Task: estimate the DFT (r2SCAN) result for the (010) facet of lithium tin bromide LiSnBr₃ (#11) (6.5 Å film).
Answer: EA 3.63 eV

Q: What does DFT (PBEsol) give for Hf substituting for Sc in Sc2MnPd9 (P4/mmm) (1 in 4)?
A: The density of states within about 0.4 eV of the Fermi energy is 0.730 states/eV per atom, the spin polarization near the Fermi level is 8.26 %, the total spin magnetic moment of the cell is 8.021 μB and the largest local magnetic moment (spin contribution) is 3.819 μB.

Q: What does DFT (r2SCAN) give for a selenium-on-sulfur substitution (site 3 of 4) in magnesium molybdenum sulfide MgMo₃S₄ (#2) (1 in 16)?
A: The lattice parameter along the a axis is 6.582 Å, the length of lattice vector b is 6.631 Å, the c is 6.729 Å, the ⟨d⟩ from the doped site to its 6 NNs is 2.724 Å and the relative change in volume per atom is 0.804 %.

Q: What does hybrid DFT (HSE06) give for Ni₃PdAu₃In₂ intermetallic (#8)?
A: The formation energy per atom is -0.15 eV atom⁻¹.